DFT results

compound  symmetry  theory  result
Sc4Rh2In5  P2/m  DFT-r2SCAN  electron occupation of the 5p subshell per indium atom 2.2; mean energy of the filled indium 5p states measured from the Fermi level -2.69 eV
Na2In2B2P4O16(OH)2  P2_1/c  DFT-r2SCAN  electron occupation of the 2p subshell per boron atom 1.1; barycentre of the filled part of the B 2p band referenced to the valence band edge E_v -6.32 eV; electron occupation of the 3p subshell per phosphorus atom 1.1; barycentre of the filled part of the P 3p band referenced to the valence band edge E_v -4.98 eV; electron occupation of the 2p subshell per oxygen atom 5.0; barycentre of the filled part of the O 2p band referenced to the valence band edge E_v -2.72 eV